First-principles data

A two-dimensional structure of ordered Zr0.5Ti0.5S3 was studied in LDA (remark: doubtful: it includes the strain energy of another functional's geometry), where its alloy formation energy referenced to the corresponding TiS3 and ZrS3 sheets equals 18.18 meV/atom.